Simulation summary

With DFT-HSE06, we obtain for Sr2H2BrI (P4mm) a Debye temperature from elastic wave velocities of 199.5 K.

Calculations on In2Ga2P3Sb (Cmm2) with PET-OMat-S (machine-learned potential) yield a Debye temperature from elastic wave velocities of 291.6 K.

With DFT-PBEsol, we obtain for BaSrIr4Ge4 (Cmmm) a Debye temperature from elastic wave velocities of 297.4 K.

Calculations on GaAl3As3Sb (Pmm2) with PET-MAD-S 1.6 (machine-learned potential) yield a Debye temperature from elastic wave velocities of 333.8 K.

Calculations on GaAl3PSb3 (Cm) with PET-OMat-S (machine-learned potential) yield a Debye temperature from elastic wave velocities of 300.5 K.

Calculations on BeMg3Se2Te2 (Pmm2) with DFT-PBEsol yield a Debye temperature from elastic wave velocities of 228.2 K.

With DFT-PBEsol, we obtain for MgCdZnTe3 (P63mc) a Debye temperature from elastic wave velocities of 178.9 K.

With DFT-PBEsol, we obtain for Ba2Se3S (P1) a Debye temperature from elastic wave velocities of 155.8 K.

Calculations on NiIr2 (P-3m1) with DFT-r2SCAN yield a Debye temperature from elastic wave velocities of 433.8 K.

With DFT-PBEsol, we obtain for Ag3As (Pmmn) a Debye temperature from elastic wave velocities of 202.4 K.

Calculations on CsN3 (R-3m) with DFT (LDA) yield a Debye temperature from elastic wave velocities of 104.4 K.

Calculations on Li2ZnBr4 (P-42m) with DFT-PBEsol yield a Debye temperature from elastic wave velocities of 144.5 K.

With MACE-MPA-0+D3(BJ) (machine-learned potential), we obtain for GaAlB2As4 (Amm2) a Debye temperature from elastic wave velocities of 351.8 K.

With DFT-PBEsol, we obtain for Mg4S3Te (R3m) a Debye temperature from elastic wave velocities of 278.3 K.

With DFT-PBEsol, we obtain for ScY2LuO6 (P3m1) a Debye temperature from elastic wave velocities of 334.0 K.

Calculations on CdZn4SSe4 (I-4m2) with DFT-PBEsol yield a Debye temperature from elastic wave velocities of 260.6 K.

Calculations on NaAg2Cl3 (I4/mmm) with DFT-HSE06 yield a Debye temperature from elastic wave velocities of 188.9 K.

Calculations on SrCa2Te3 (P-3m1) with DFT-r2SCAN yield a Debye temperature from elastic wave velocities of 240.0 K.

Calculations on Ag2MgSnCl6 (R3) with DFT-HSE06 yield a Debye temperature from elastic wave velocities of 177.4 K.

With DFT-PBEsol, we obtain for Sr2Na2NiO2Se2 (I4/mmm) a Debye temperature from elastic wave velocities of 335.6 K.

Calculations on Sc2TiC2 (C2/c) with DFT-PBEsol yield a Debye temperature from elastic wave velocities of 691.8 K.

Calculations on LaAgNiZn (R3m) with DFT-PBEsol yield a Debye temperature from elastic wave velocities of 231.0 K.

Calculations on InGaNAs (Pmc21) with PET-OMat-S (machine-learned potential) yield a Debye temperature from elastic wave velocities of 308.4 K.

With DFT-PBEsol, we obtain for MgTl2SiSe4 (I-42m) a Debye temperature from elastic wave velocities of 163.3 K.